DFT results

1. AgCd2GaSe2S2 (Fmm2, No. 42): LDA m_e* 0.07 m₀
2. MgGeTe2 (P63mc, No. 186): LDA m_e* 0.27 m₀
3. SiSTe (P21/c, No. 14): BEEF-vdW m_e* 0.67 m₀
4. B5N4P (I-4, No. 82): LAK (remark: doubtful) m_e* 0.38 m₀
5. Sr2Ca2I3Br5 (Cm): r²SCAN m_e* 0.78 m₀
6. HfTiGe2C4 (P3m1, No. 156): MS0 (remark: doubtful) m_e* 0.81 m₀
7. NaLiCdTiO4 (I-4, No. 82): r2SCAN+D3(BJ) m_e* 0.65 m₀
8. YScSbAsO8 (I-4m2, No. 119): r²SCAN m_e* 0.56 m₀